Calculated properties

rhombohedral copper(II) chloride (CuCl₂) in R3̄m, no. 166
functional: PBE+D3(BJ)
ΔEf: -0.50 eV per atom
experiment: CuCl2 (C2/m): formation enthalpy = -220.1 kJ/mol (298 K)

PbTe3S in Cm
functional: DFT-LDA
ΔEf: -0.06 eV per atom

monoclinic CoMn₄Li₇O₁₂ in C2, no. 5
functional: DFT (PBEsol)
remark: not the ground state
ΔEf: -1.91 eV per atom

monoclinic CGe₄Si₇ in Cm, no. 8
functional: SevenNet-0 (machine-learned potential)
ΔEf: 0.16 eV per atom

monoclinic Al₂GaN₃ in Cm, no. 8, ordered Cm structure with 44% unlike-atom pairs
functional: PET-MAD-S 1.6 (machine-learned potential)
ΔEf: -1.32 eV per atom

monoclinic LiCS₂ in P2₁/c, no. 14
functional: SevenNet-0 (machine-learned potential)
ΔEf: -0.37 eV per atom

tetragonal Ti₂HfBa₃O₉ in P4mm, no. 99
functional: RPBE
remark: doubtful: it includes the strain energy of another functional's geometry
ΔEf: -2.95 eV per atom

tetragonal IrAl₂ in P4/mmm, no. 123
functional: DFT (PBE)
ΔEf: -0.65 eV per atom

hexagonal bismuth antimonide (BiSb) in P6₃mc, no. 186
functional: PET-MAD-S 1.6 (machine-learned potential)
ΔEf: 0.16 eV per atom

Sn3AlN in Pm-3m
functional: DFT (PBEsol)
ΔEf: 0.45 eV per atom

monoclinic Al₉Ru₂ in P2₁/c, no. 14
functional: PW91
remark: doubtful: it includes the strain energy of another functional's geometry
ΔEf: -0.37 eV per atom

hexagonal NbZrN₂ in P6̄m2, no. 187
functional: DFT (PBE)
remark: doubtful
ΔEf: -1.41 eV per atom

rock salt silver chloride in Fm3̄m, no. 225, NaCl-type starting structure
functional: DFT (r2SCAN)
remark: doubtful: it includes the strain energy of another functional's geometry
ΔEf: -0.62 eV per atom
experiment: formation enthalpy = -127.07 kJ/mol, or -0.65849 eV/atom (cerargyrite, 298 K)

rhombohedral Pb₂TlCsF₆ in R3, no. 146
functional: DFT (PBEsol)
remark: doubtful: it includes the strain energy of another functional's geometry
ΔEf: -2.29 eV per atom

trigonal CuBSe₂ in P3m1, no. 156
functional: DFT-LDA
ΔEf: 0.08 eV per atom

tetragonal TiZrSrBaO₆ in I4̄, no. 82
functional: DFT (PBE)
remark: doubtful: it includes the strain energy of another functional's geometry
ΔEf: -3.18 eV per atom